Calculated properties

gallium antimonide-I by optB86b-vdW → zone-centre transverse optical phonon frequency 214 cm-1 [experiment: zone-centre TO phonon 228 cm⁻¹ (table mostly at 300 K)]
rocksalt europium(II) telluride by vdW-DF3-opt2 → zone-centre transverse optical phonon frequency 120 cm-1 [experiment: zone-centre TO phonon 102.3 cm⁻¹ (IR measurements)]
spinel zinc manganite by PBE0 (remark: the highest polar mode's) → zone-centre transverse optical phonon frequency 625 cm-1
α-KHF2 [I4/mcm] by revPBE+D3 (remark: the highest polar mode's) → zone-centre transverse optical phonon frequency 1408 cm-1